Computed values

| Compound | System | Functional | Remark | Result |
|---|---|---|---|---|
| wurtzite Al0.75Sc0.25N with Zn on 8.33% of the cation sites and O on 8.33% of the anion sites | stress-free, one quasi-random Al32Sc12Zn4N44O4 cell | HSE06 | the same calculation in r2SCAN+rVV10 missed its lab check | thickness-mode electromechanical coupling coefficient kt² 17.8 % |
| β-Ga2O3 | interstitial H next to the O vacancy, oxygen site having 3 gallium neighbours, mean distance 1.91 Å, excess of spin-up over spin-down worth 0 μB at charge +3 and 1 μB at charge +2, charge +3 relaxed to a metastable form | DD-r²SCAN | it has rearranged away from the named sites; one charge is never the lowest (negative U); the pair isn't bound at some charges; one vibration describes it poorly; the host also self-traps holes; from an extrapolated curve; such barriers missed their lab check, and real ones can be far lower | hole capture barrier from Marcus theory (initial charge state +2) 0.13 eV |